Formula & Space group & System & Functional & Remark & Result \\
\hline
Ga$_3$BP$_4$ & R3m & - & r²SCAN & - & hole effective mass (harmonic mean over directions) 0.238 m_0 \\
Cd$_3$Zn$_3$S$_2$Se$_4$ & P3m1 & uniaxially strained by -0.8% along [1$\bar{1}$00] & r²SCAN & without LO-TO splitting & highest-frequency Γ mode without LO–TO splitting 321 cm-1 \\
RuNiCuAl2 & I4mm & +2.4% uniaxial strain along [110] & r²SCAN & - & unit-cell edge length a 2.996 Å; c 13.98 Å; mass density 7.340 g/cc; mean distance to the closest neighbouring atom 2.503 Å; d$_{min}$(Ni–first shell) 2.481 Å; distance from Ni to its farthest first-shell neighbor 2.996 Å \\
TaNiSi & P-6m2 & - & OFR2 & - & DOS within ~0.2 eV of E$_F$ 0.495 states/eV per atom; ⟨v$_F$⟩ 2.631 10⁵ m/s \\
ordered Zn₀.₇₅Cd₀.₂₅S₀.₂₅Se₀.₂₅Te₀.₅ & Cm, monoclinic & - & r²SCAN & - & calculated E$_g$ (direct) 1.229 eV \\
MoBr$_6$ & P$\bar{3}$1m & at 3 GPa & rVV10 & - & min. optical phonon freq. at Γ (imag. as negative) 61.54 cm-1 \\
TaAl$_2$W$_6$Ti$_3$ & Imm2 & - & vdW-DF & - & DOS within ~0.4 eV of E$_F$ 0.810 states/eV per atom \\
Sr4Br3Cl5 & Pm & - & r²SCAN & without LO-TO splitting & highest-frequency Γ mode without LO–TO splitting 203 cm-1 \\
indium mononitride (InN) & - & shear strain of +3% between the [1$\bar{1}$00] and [0001] directions & OFR2 & - & strain energy E$_s$ 2.002 meV atom⁻¹; shear stress 1.392 GPa \\
BaAgIn$_2$ & R3m & - & r²SCAN & - & average volume per atom 31.2 Å³ per atom \\
ZnGePAs & R3m & at 1 GPa & HISS & - & average volume per atom 21.0 Å³ per atom \\
lanthanum(II) bromide (LaBr$_2$) & R3m & +2.4% (0001) biaxial strain & optB88-vdW & - & ⟨v$_F$⟩ 0.912 10⁵ m/s; strain energy E$_s$ 6.032 meV atom⁻¹; ⟨σ$_∥$⟩ (tension positive) 1.193 GPa \\
PbZnSSe & P6$_3$mc & - & AK13 & - & hole effective mass (harmonic mean over directions) 0.836 m_0 \\
zirconium disulphide (ZrS$_2$) & P2$_1$/m & - & HSE06 & - & calculated E$_g$ (direct) 2.140 eV \\
WZ aluminium arsenide & - & uniaxially strained by -3.6% along [0001] & PBEsol & - & strain energy E$_s$ 12.57 meV atom⁻¹; uniaxial stress (+ tensile, − compressive) -4.819 GPa \\
Pb$_4$SbBiO & I4mm & - & HSE06 & without LO-TO splitting & highest-frequency Γ mode without LO–TO splitting 303 cm-1 \\